Computed values

Task: estimate the PBE result for Na3LiH4 (space group Pm-3m, #221) (remark: doubtful: the cell and its end members may not have kept one structure).
Answer: ΔE_mix vs. Fm-3m LiH and Fm-3m NaH 43.89 meV per atom